PBEsol predicts that In3GaP4 (P-43m) has a change of the gap with temperature near 300 K at a fixed lattice of -0.205 meV/K, an electronic permittivity in PBEsol of 11.2, a static permittivity in PBEsol of 14.1 and a mean energy of the polar phonons in PBEsol of 42 meV.